- Ag solute at the Σ9 (114)[11̄0] STGB in fcc Rh, 0.82 solute atoms per nm²: PBEsol (remark: the same calculation in r2SCAN missed its lab check) solute segregation energy from its most stable site in bulk Rh to the most favourable segregation site (negative for exothermic segregation) -0.75 eV